Computed values

When hexagonal BaTiTe3 (P63/mmc, no. 194) is calculated with HSE, the theoretical Eg^SOC is 0.00 eV.